Simulation summary

formula  system  theory  Ca displacement from the ideal lattice site, charge state 0 [Å]
tetragonal zirconia  calcium on the zirconium site  HSE06  0.09